{"formula": "regular Si-Si bond near the SiO2/strained-Si0.75Ge0.25(001) interface (lattice-matched in plane to Si)", "case": "1.6 Å into the Si0.75Ge0.25 from interface 1, total charge 0, reaction: Si-Si + HF → Si-F + H-Si", "xc": "r²SCAN + harmonic transition-state theory", "remark": "one path at one site in one model; the products have a lower arrangement; only H's modes are counted; no tunnelling; not checked against measurements", "reverse H/D kinetic isotope effect at 125 °C": 2.3, "reverse H/D kinetic isotope effect at 400 °C": 1.8}